Simulation summary

Crystal & Space group & System & Method & Remark & Result \\
\hline
Ba2RuCoO6 & C2/m & on the lattice of Sr2RuCoO6 & DFT-HSE06 & - & largest spin moment on one atom 1.909 μB \\
InBi & P6̄m2, No. 187 & - & DFT-HSE06 & doubtful: it relaxed to a cell whose proportions differ from the given one's by over 8% & density of states within about 0.2 eV of the Fermi level 0.446 states/eV per atom; mean Fermi velocity 12.04 10⁵ m/s \\
HfZr₃P₄ & P3̄m1, No. 164 & strained +1.12% in shear between [112̄0] and [11̄00] & DFT-PBEsol & - & density of states within about 0.4 eV of the Fermi level 0.290 states/eV per atom; energy relative to the unstrained cell 0.434 meV/atom; shear stress 0.695 GPa \\
Ta₄Co₃Ir₃Al₆ & Fmm2, No. 42 & 50% unlike-species pairs, Fmm2 ordering & DFT-r2SCAN & - & energy of formation -0.39 eV/atom \\
Ti₄Au & Fmmm, No. 69 & - & PET-OMat-S (machine-learned potential) & - & volume 17.2 Å³/atom \\
GdH₃ & P6₃/mmc, No. 194 & (0001) biaxial strain, ε = +1% & DFT-HSE06 & - & density of states within about 0.2 eV of the Fermi level 0.015 states/eV per atom; largest spin moment on one atom 6.865 μB \\
C₃₀H₁₆N₉ & P1̄, No. 2 & - & r²SCAN+D3(BJ) & - & largest spin moment on one atom 0.088 μB \\
TaNbWRu₃ & P4mm, No. 99 & - & DFT-r2SCAN & - & volume 15.6 Å³/atom \\